Crystal & Space group & Case & Theory & Remark & Result \\
\hline
Na$_{3}$BrI$_{2}$ & Imm2, #44 & - & DFT-r2SCAN & doubtful & directional harmonic mean hole mass ⟨1/m$_{h}$*⟩⁻¹ 1.958 m_0 \\
CO$_{2}$ phase III & - & uniaxially strained by +2.4% along [100], zero transverse strain & rev-vdW-DF2 & - & directional harmonic mean hole mass ⟨1/m$_{h}$*⟩⁻¹ 3.029 m_0; energy difference ΔE with respect to the unstrained lattice -0.001 meV per atom; applied uniaxial stress (σ > 0 for tension) 0.349 GPa \\